Within r2SCAN+rVV10, At3CsV [#194] is found to have a quadrupole coupling size (V) of 0.211 MHz, a highest NQR line (V) of 0.045 MHz, a field gradient Vzz (At) of -43.0 ×10²¹ V/m² and a field gradient's asymmetry (At) of 0.74.
Within r2SCAN, TaPd9Al2 [P4/mmm] is found to have a quadrupole coupling size (Al) of 0.312 MHz and a highest NQR line (Al) of 0.094 MHz.
In3Mg3NiPd2 [#189] was studied in r2SCAN, where its quadrupole coupling size (Ni) equals 8.88 MHz, its highest NQR line (Ni) equals 4.44 MHz, its field gradient Vzz (In) equals -7.87 ×10²¹ V/m², its field gradient's asymmetry (In) equals 0.41, its quadrupole coupling size (In) equals 147 MHz and its highest NQR line (In) equals 24.1 MHz.
PdZnZr2 [#139] was studied in r2SCAN, where its quadrupole coupling size (Pd) equals 18.9 MHz, its highest NQR line (Pd) equals 5.67 MHz, its field gradient Vzz (Zn) equals -5.08 ×10²¹ V/m², its field gradient's asymmetry (Zn) equals 0.00, its quadrupole coupling size (Zn) equals 15.0 MHz and its highest NQR line (Zn) equals 4.50 MHz.
Within r2SCAN+rVV10, HfNa2Sc2Se6 [#12] is found to have a quadrupole coupling size (Sc) of 1.95 MHz, a highest NQR line (Sc) of 0.378 MHz, a field gradient Vzz (Hf) of -2.84 ×10²¹ V/m², a field gradient's asymmetry (Hf) of 0.63, a quadrupole coupling size (Hf) of 231 MHz and a highest NQR line (Hf) of 47.5 MHz.
CaCd2Rb2Te4 [#12] was studied in r2SCAN+rVV10, where its quadrupole coupling size (Ca) equals 2.83 MHz, its highest NQR line (Ca) equals 0.605 MHz, its field gradient Vzz (Cd) equals -5.84 ×10²¹ V/m² and its field gradient's asymmetry (Cd) equals 0.33.
AlCrO6Ti [#102] was studied in r2SCAN+U, where its quadrupole coupling size (Cr) equals 22.9 MHz, its highest NQR line (Cr) equals 11.4 MHz, its field gradient Vzz (Ti) equals 2.41 ×10²¹ V/m², its field gradient's asymmetry (Ti) equals 0.32, its quadrupole coupling size (Ti) equals 14.4 MHz and its highest NQR line (Ti) equals 3.06 MHz.
Within r2SCAN+U, CoO5ScSr2 [#4] is found to have a quadrupole coupling size (Sc) of 17.2 MHz and a highest NQR line (Sc) of 3.66 MHz.
AsBiLaNi2 [#129] was studied in r2SCAN, where its quadrupole coupling size (Bi) equals 105 MHz, its highest NQR line (Bi) equals 17.4 MHz, its field gradient Vzz (As) equals -8.75 ×10²¹ V/m², its field gradient's asymmetry (As) equals 0.00, its quadrupole coupling size (As) equals 65.8 MHz and its highest NQR line (As) equals 32.9 MHz.
lanthanum cobalt oxyphosphide [#129] was studied in r2SCAN, where its quadrupole coupling size (O) equals 0.848 MHz and its highest NQR line (O) equals 0.254 MHz.
Ge2Mn2Tm [#139] was studied in r2SCAN, where its quadrupole coupling size (Ge) equals 40.0 MHz and its highest NQR line (Ge) equals 6.66 MHz.
NiRuScY [#99] was studied in r2SCAN, where its quadrupole coupling size (Ru) equals 28.4 MHz and its highest NQR line (Ru) equals 8.52 MHz.